Simulation summary

HSE06 run on NiC2N2SeS in Cm, -1.5% uniaxial strain along [010] finished: calculated band gap = 2.23 eV
HISS+SOC run on SrZn3O4 in Pm-3m finished: calculated smallest direct gap = 2.627 eV
r2SCAN-L run on MoPd4 in I4/m, +3% biaxial strain in the (001) plane, other dimensions held finished: calculated band gap = 0.00 eV
HSE06 run on ordered Si0.5Ge0.5 in Pnnm finished: calculated smallest direct gap = 1.044 eV
TM run on Ga2Al3N3As2 in Imm2 finished: volume = 14.7 Å³/atom
r2SCAN run on Y4FeRuNi2 in I4/mmm, -2.25% biaxial strain in the (110) plane, other dimensions held finished: density of states within about 0.2 eV of the Fermi level = 0.381 states/eV per atom, energy relative to the unstrained cell = 14.87 meV/atom, mean in-plane stress, positive in tension = -5.852 GPa
r2SCAN run on AlCu in P6/mmm, +1.2% uniaxial strain along [1-100] (remark: doubtful: the k-mesh, or the interpolation on it, may be too coarse; without LO-TO splitting) finished: highest zone-center phonon frequency = 359 cm-1
PBEsol run on PbTiTeO6 in P312 finished: calculated smallest direct gap = 1.310 eV
LDA run on Cu2P in Fm-3m finished: density of states within about 0.2 eV of the Fermi level = 0.367 states/eV per atom, mean Fermi velocity = 8.190 10⁵ m/s
SOGGA11 run on ReCrB2 in Amm2 finished: density of states within about 0.2 eV of the Fermi level = 0.694 states/eV per atom, mean Fermi velocity = 3.833 10⁵ m/s
HSE06 run on Cr2ZnB in P6_3/mmc finished: density of states within about 0.2 eV of the Fermi level = 0.565 states/eV per atom, shear modulus (Hill average) = 108.3 GPa, Young's modulus (Hill average) = 269.4 GPa, elastic constant C11 = 326.2 GPa, elastic constant C12 = 99.91 GPa, elastic constant C13 = 119.2 GPa
r2SCAN run on Mg2HgZn5Se8 in P3m1, +1.5% uniaxial strain along [11-20] finished: lowest optical phonon at the zone centre (negative if imaginary) = 17.47 cm⁻¹